According to r²SCAN, of the electrons alone, at long wavelengths, Cd(OH)Cl (cadmium hydroxychloride) (P-3m1, no. 164) has an optical anisotropy Δn of 0.147 and a refractive index of 1.818.
According to r²SCAN, BaO4Ru (I41/a, no. 88) has a bulk modulus of 64 GPa.